Crystal & Symmetry & Functional & Result \\
\hline
Sr2Pd3InSb4 & P-4m2 & r²SCAN+rVV10 & interband ε2 (3 eV) 12; interband ε2 (5 eV) 7.5 \\
LaNiAl6 & P4/mmm & r2SCAN & interband ε2 (3 eV) 20; interband ε2 (5 eV) 6.3 \\
Cu5Si2S7 & C2 & r2SCAN & nearest neighbours (Si–S) 2.13 Å; nearest neighbours (Cu–S) 2.26 Å \\
Tl4HgI6 & P4/mnc & r²SCAN+rVV10 shifted to the HSE06 gap & refractive index at 589 nm (across c) 2.75; refractive index at 589 nm (along c) 2.93 \\
Ir6ZnGa5 & Immm & r2SCAN & interband ε2 (3 eV) 13; interband ε2 (5 eV) 6.8 \\
PdPt6Cu & P4/mmm & r2SCAN & states at the Fermi level per eV per atom of its element (Pd 4d) 1.01; states at the Fermi level per eV per atom of its element (Pt 5d) 1.04; states at the Fermi level per eV per atom of its element (Cu 3d) 0.23 \\
Ca5Rh19P12 & P-62m & r2SCAN & interband ε2 (0.5 eV) 62; interband ε2 (0.75 eV) 39; interband ε2 (1 eV) 26; interband ε2 (1.25 eV) 25; interband ε2 (1.5 eV) 23; interband ε2 (2 eV) 23 \\
ordered ScTiSb0.5As0.5 & I4mm & r2SCAN & states at the Fermi level per eV per atom of its element (Sc 3d) 0.85; states at the Fermi level per eV per atom of its element (Ti 3d) 0.64; states at the Fermi level per eV per atom of its element (Sb 5s) 0.004; states at the Fermi level per eV per atom of its element (Sb 5p) 0.050; states at the Fermi level per eV per atom of its element (As 4s) 0.004; states at the Fermi level per eV per atom of its element (As 4p) 0.044 \\